Simulation summary

- Al3Sc2B3N8 (space group Pm): DFT-r2SCAN lattice constant a 5.440 Å, lattice constant b 3.007 Å, lattice constant c 9.292 Å, density 3.445 g/cm³, mean distance to the nearest neighbour 1.720 Å, β of the conventional cell 90.06 °
- SnCsClI2 (space group P4/mmm): MACE-MPA-0 (machine-learned potential) formation energy -1.26 eV/atom